Calculated properties

When a freestanding nanosheet of polar Pmn2_1-phase HfO2 with (011) faces and 5 cation layers (indexed on a 3.4 × 5.1 × 3.8 Å cell, 1×2 cell, with 1 × (O²⁻ added on the positive face and O²⁻ taken off on the negative face) per 87 Å² cell) is calculated with LDA on r²SCAN+rVV10 geometries (remark: not checked against measurements), the E_rel of the parent crystal (reference: bulk monoclinic P21/c) is 101.0 meV per cation. We ran LDA on r²SCAN+rVV10 geometries on a free-standing (101) slab of polar orthorhombic (Pca21) ZrO2 with 8 cation layers (c-axis polarization, per 37 Å² cell: 2 extra OH⁻ on the positive side, 2 extra H⁺ on the negative side) (remark: not checked against measurements) and found that its E_rel of the parent crystal (reference: bulk monoclinic P21/c) is 40.1 meV per cation.